First-principles data

At the r²SCAN with HSE06's shift level, melt-quenched amorphous In14Sb33Te53 (at.%) (remark: a learned potential made the glass; this method failed a lab check: Tauc gap, between like materials) shows a calculated Tauc gap of 0.608 eV.
At the r²SCAN+rVV10 level, melt-quenched amorphous SiO2–La2O3 (85.7 mol% SiO2, 14.3 mol% La2O3) (remark: a learned potential made the glass; this method failed its lab check; its conductivities tend to be low) shows an Allen-Feldman thermal conductivity at 600 K of 0.826 W/m·K.